Task: estimate the binary-encounter-Bethe (BEB) theory on G0W0 levels//ωB97X-D3(BJ) result for gaseous ZnEt(NEtMe) (name: ethyl(ethylmethylamido)zinc) (remark: not checked against measurements).
Answer: total electron-impact ionization cross section at 8 eV 0.0572 Å², total electron-impact ionization cross section at 10 eV 0.501 Å², total electron-impact ionization cross section at 12 eV 1.19 Å², total electron-impact ionization cross section at 15 eV 3.19 Å², total electron-impact ionization cross section at 20 eV 7.49 Å² and total electron-impact ionization cross section at 30 eV 13.8 Å²

Task: estimate the binary-encounter-Bethe (BEB) theory on G0W0 levels//ωB97X-D3(BJ) result for gaseous Sr(allyl)2 (name: bis(allyl)strontium) (remark: not checked against measurements).
Answer: total electron-impact ionization cross section at 8 eV 0.440 Å², total electron-impact ionization cross section at 10 eV 1.69 Å², total electron-impact ionization cross section at 12 eV 3.01 Å², total electron-impact ionization cross section at 15 eV 5.74 Å², total electron-impact ionization cross section at 20 eV 10.4 Å² and total electron-impact ionization cross section at 30 eV 16.6 Å²